Computed values

At the r2SCAN level, Ca3MgCu3 (space group P21/m) shows a principal component of the electric field gradient at the magnesium site of -1.12 ×10²¹ V/m², an asymmetry parameter η of the Mg EFG tensor of 0.07, a size of the Mg NMR quadrupolar coupling CQ of 5.39 MHz and a frequency of the uppermost Mg NQR line of 1.61 MHz.
At the r2SCAN+SOC level, NaBi2ScO6 (space group R3) shows a valence-band spin splitting of 5 meV and a conduction-electron spin splitting of 0.00 meV.
According to r2SCAN+U, HgV2(P2O7)2 (space group P-1) has an n-type DOS effective mass of 1.1 m0, a 300 K effective density of conduction-band states NC of 3e+19 cm^-3, a spacing of the two lowest conduction bands in the spin channel of the CBM of 1.33 eV, a separation between Ec↑ and Ec↓ of 0.10 eV, a hole mass of 22 m0 and a mh* (DOS) of 11 m0.
According to r2SCAN+rVV10, La2YScSb4 (space group P2/m) has a C_abs/V of a small sphere in water (400–700 nm) of 12 μm²/μm³ and a C_abs/V of a small sphere in water (700–1350 nm) of 4.8 μm²/μm³.
At the r2SCAN+SOC level, TlSb4F13 (space group I-4) shows a valence-band spin splitting of 0.00 meV, a conduction-electron spin splitting of 0.00 meV and a spin-splitting strength α in the conduction band of 0.13 eV Å.
At the r2SCAN+U level, CrPO4·H2O (space group C2/c) shows a valence-band effective DOS at 300 K of 3.4e+20 cm^-3, an E(VB) − E(VB−1) in the spin channel of the valence-band maximum of 0.15 eV and an energy distance to the opposite-spin VBM of 0.95 eV.
According to r2SCAN+rVV10, C11H8N3NiS4 (space group P-1) has an average Bader charge of Ni of 0.58 e, an average Bader charge of C of 0.21 e, an average Bader charge of N of -1.32 e, an average Bader charge of H of 0.18 e and an average Bader charge of S of -0.08 e.
According to HSE06, Co3MnSe4 (space group P-43m) has a calculated Eg (direct) of 1.83 eV.
At the r2SCAN+rVV10 level, SrGeS3 (space group C2/m) shows a modulus of rigidity (G) of 20.5 GPa, a Young's modulus of elasticity of 52.8 GPa, a Poisson's ratio of 0.29, a calculated density of 3.54 g/cm3, a K of 39.3 GPa and a universal anisotropy factor AU of 0.91.
According to r2SCAN, Ca3SiAs4 (space group Pnma) has a formation energy from the elements of -1.0 eV atom⁻¹.
At the r2SCAN level, ScRh3B4 (space group P63/m) shows a mean imaginary part of the interband dielectric function from 800 to 2500 nm of 15.
According to r2SCAN+rVV10 shifted to the HSE06 gap, V2O5 (space group Pnma) has an absorption threshold for vertical transitions at α = 1 μm⁻¹ of 4.36 eV, a calculated optical absorption onset relative to Eg of 0.29 eV, an absorption threshold for vertical transitions at α = 10 μm⁻¹ of 4.49 eV, a direct absorption coefficient at 589 nm of 0.00 per μm and an ideal PCE at 0.5 μm absorber thickness (direct transitions only) of 0.0 %.
According to r2SCAN, Sr3Pd4Zn2 (space group C2/m) has a formation energy from the elements of -0.6 eV atom⁻¹.
According to r2SCAN+rVV10, C28H32NiP2S2 (space group P-1) has a minimum C–H interatomic distance of 1.08 Å, a dNN(C–C) of 1.39 Å, a minimum C–S interatomic distance of 1.76 Å, a minimum C–P interatomic distance of 1.82 Å and a minimum Ni–S interatomic distance of 2.18 Å.
According to r2SCAN+U, SrCoWO6 (space group C2) has an average Bader charge of Sr of 1.72 e, an average Bader charge of Co of 1.70 e, an average Bader charge of W of 3.20 e and an average Bader charge of O of -1.10 e.
According to r2SCAN, Ag5AuTe3 (space group C2/c) has an average Bader charge of Ag of 0.19 e, an average Bader charge of Au of -0.20 e and an average Bader charge of Te of -0.26 e.
According to r2SCAN, VMnIrAl (space group F-43m) has a plasma energy ħω_p of 1.44 eV, a Fermi velocity vF (rms) of 3.02 ×10⁵ m/s and a ρ·λ of 73.8 ×10⁻¹⁶ Ω m².
At the r2SCAN shifted to the HSE06 gap level, Sr6MnN5 (space group P63/mcm) shows a calculated optical absorption onset relative to Eg of 0.08 eV, an absorption threshold for vertical transitions at α = 10 μm⁻¹ of 2.31 eV, a direct absorption coefficient at 589 nm of 6.5 per μm and an ideal PCE at 0.5 μm absorber thickness (direct transitions only) of 23.1 %.
According to r2SCAN+rVV10 shifted to the HSE06 gap, C35H33NO4S (space group P1) has a 589 nm refractive index along an indicatrix axis inclined at 25° to b of 1.71, a n(589 nm) nearly ⊥ bc of 1.77 and a refractive index (589 nm, 21° from c) of 1.86.
According to r2SCAN, CaPdAuGe (space group P4/nmm) has an average QTAIM atomic volume of Ca of 13.4 Å3, an average QTAIM atomic volume of Pd of 19.1 Å3, an average QTAIM atomic volume of Au of 29.4 Å3 and an average QTAIM atomic volume of Ge of 18.5 Å3.
At the r2SCAN level, YTa6C3S6 (space group C2/m) shows a minimum Ta–C interatomic distance of 2.22 Å, a minimum Ta–S interatomic distance of 2.53 Å and a minimum Y–S interatomic distance of 2.70 Å.
According to r2SCAN, Sr2EuBiO6 (space group R-3) has an n-type DOS effective mass of 3.3 m0, a 300 K effective density of conduction-band states NC of 1.5e+20 cm^-3, a spacing of the two lowest conduction bands in the spin channel of the CBM of 1.97 eV, a separation between Ec↑ and Ec↓ of 1.65 eV, a hole mass of 3.0 m0 and a mh* (DOS) of 4.5 m0.
According to r2SCAN, CoZnGe (space group P4/nmm) has a 450 nm reflectance of 49 %, a 550 nm reflectance of 41 %, a 633 nm reflectance of 42 % and a 650 nm reflectance of 44 %.
At the r2SCAN+U shifted to the HSE06 gap level, beta-quartz-type FePO4 shows an absorption threshold for vertical transitions at α = 1 μm⁻¹ of 4.18 eV, a calculated optical absorption onset relative to Eg of 0.03 eV, an absorption threshold for vertical transitions at α = 10 μm⁻¹ of 4.32 eV, a direct absorption coefficient at 589 nm of 0.00 per μm and an ideal PCE at 0.5 μm absorber thickness (direct transitions only) of 0.0 %.